Calculated properties

Compound	Case	Functional	Remark	Result
the aqueous equilibrium C5H8NO4⁻ ⇌ C5H7NO4²⁻ + H⁺	ligand, in any protonation state: L-glutamate	r2SCAN-D4/SMD//B3LYP-D4 with no outer waters and a literature proton hydration energy	the same calculation in ωB97M-V/SMD missed its lab check; the method's mean absolute error on like measurements is 3.4 log units	pKa (25 °C) 15.7
proton dissociation step [Mn(H2O)6]^3+ <=> [Mn(OH)(H2O)5]^2+ + H^+ in water	-	r2SCAN-D4/SMD//B3LYP-D4 with no outer waters and a literature proton hydration energy	the same calculation in ωB97M-V/SMD missed its lab check; the method's mean absolute error on like measurements is 4.0 log units	pKa (25 °C) -13.6
acid dissociation [MoO2Cl(OH)(H2O)2] ⇌ [MoO3Cl]⁻ + H⁺ + 2 H2O in water	-	r2SCAN-D4/SMD//B3LYP-D4 with 12 explicit outer waters	the same calculation in ωB97M-V/SMD missed its lab check; the method's mean absolute error on like measurements is 2.6 log units	pKa (25 °C) 4.0
the aqueous equilibrium [Fe(C2H6O7P2)(OH)(H2O)3] ⇌ [Fe(C2H5O7P2)(OH)(H2O)3]⁻ + H⁺	ligand, in any protonation state: 1-hydroxyethane-1,1-diphosphonate	r2SCAN-D4/SMD//B3LYP-D4 with no outer waters and a literature proton hydration energy	the same calculation in ωB97M-V/SMD missed its lab check; the method's mean absolute error on like measurements is 4.0 log units	pKa (25 °C) 2.0
the aqueous equilibrium [Si(H3SiO4)2(OH)2] ⇌ [Si(H2SiO4)(H3SiO4)(OH)2]⁻ + H⁺	ligand, in any protonation state: silicate	LC-ωPBE-D3(BJ)/SMD//B3LYP-D4 with no outer waters and a literature proton hydration energy	the same calculation in ωB97M-V/SMD missed its lab check; the method's mean absolute error on like measurements is 4.1 log units	pKa (25 °C) 8.8
[Cr(OH)(H2O)5]²⁺(aq) ⇌ [Cr(OH)2(H2O)4]⁺(aq) + H⁺(aq)	-	ωB97M-V/C-PCM//B3LYP-D4 with no outer waters and a literature proton hydration energy	the same calculation in ωB97M-V/SMD missed its lab check	pKa (25 °C) -3.9
the aqueous equilibrium [Pd(C3H4N2)(H2O)3]²⁺ ⇌ [Pd(C3H4N2)(OH)(H2O)2]⁺ + H⁺	ligand, in any protonation state: imidazole	PBE0-D3(BJ)/SMD//B3LYP-D4 with no outer waters and a literature proton hydration energy	the same calculation in ωB97M-V/SMD missed its lab check; the method's mean absolute error on like measurements is 4.1 log units	pKa (25 °C) 1.0
[In(H2PO4)(H2O)5]²⁺(aq) ⇌ [In(HPO4)(H2O)5]⁺(aq) + H⁺(aq)	ligand, in any protonation state: phosphate	ωB97M-V/SMD//B3LYP-D4 with 12 explicit outer waters plus a DLPNO-CCSD(T) correction found without them	the same calculation in ωB97M-V/SMD missed its lab check; the method's mean absolute error on like measurements is 1.9 log units	pKa (25 °C) 1.3
the aqueous equilibrium [Bi(H2O2)(OH)(H2O)4]²⁺ ⇌ [Bi(HO2)(OH)(H2O)3]⁺ + H2O + H⁺	ligand, in any protonation state: peroxide	PBE0-D3(BJ)/SMD//B3LYP-D4 with no outer waters and a literature proton hydration energy	the same calculation in ωB97M-V/SMD missed its lab check; the method's mean absolute error on like measurements is 4.1 log units	pKa (25 °C) -1.0
solution-phase equilibrium [WO3(OH)]⁻ ⇄ [WO4]²⁻ + H⁺ (solvent: water)	-	PBE0-D3(BJ)/SMD//B3LYP-D4 with no outer waters and a literature proton hydration energy	the same calculation in ωB97M-V/SMD missed its lab check; the method's mean absolute error on like measurements is 4.1 log units	pKa (25 °C) 10.7
ionization equilibrium [Ru(C6H6O7)(H2O)4]⁺ ⇌ H⁺ + [Ru(C6H5O7)(H2O)3] + H2O in aqueous media	ligand, in any protonation state: citrate	ωB97M-V/SMD//B3LYP-D4 with no outer waters and a literature proton hydration energy	this method missed its lab check; the method's mean absolute error on like measurements is 4.1 log units	pKa (25 °C) -5.8; standard-state reaction Gibbs free energy (25 °C) -33.0 kJ mol⁻¹
the aqueous equilibrium [Ga(C2O4)(H2O)4]⁺ ⇌ [Ga(C2O4)(OH)(H2O)3] + H⁺	ligand, in any protonation state: oxalate	r2SCAN-D4/SMD//B3LYP-D4 with no outer waters and a literature proton hydration energy	the same calculation in ωB97M-V/SMD missed its lab check; the method's mean absolute error on like measurements is 4.0 log units	pKa (25 °C) -0.4